Computed values

adsorbate-free GaAs(110), reaction PH2C(CH3)3(g) → PHC(CH3)3* + H* (dissociative adsorption; PHC(CH3)3 goes to the As atom and H to the Ga atom) at two top atoms that face each other across a trough (bare Ga and bare As), A = 1.35 nm² per surface cell | r2SCAN+rVV10 | Bader charge of the reacting Ga atom at the transition state 0.78 e | Bader charge of the reacting As atom at the transition state -0.62 e | Bader charge of the reacting P atom at the transition state 1.05 e | Bader charge of the reacting H atom at the transition state -0.34 e
(110) face of GaP with no preadsorbed species, etch step *GaCl2 + Cl2(g) → *GaCl2-Cl + Cl (on 1 P), where Cl is shared with Ga (Cl2 splitting its Cl-Cl bond; once the site has reacted with 2 Cl2), simulation cell of 1.25 nm² | r2SCAN+rVV10 (remark: the molecule first splits at other atoms; the saddle covers only a later part of the step; charges from the smooth valence density) | Bader charge of the reacting Ga atom at the transition state 1.39 e | Bader charge of the reacting P atom at the transition state -0.65 e